Formula  Space group  Case  Method  Result
Zr4HfCN4  R-3m  +4.5% uniaxial strain along [0001], other dimensions held  DFT-PBE  DOS within ~0.2 eV of EF 0.295 states/eV per atom
Ni4CoSi10  Immm  +3% uniaxial strain along [001], other dimensions held  GFN1-xTB (tight binding)  energy difference ΔE with respect to the unstrained lattice -5.929 meV per atom; uniaxial stress σ (positive in tension) -5.013 GPa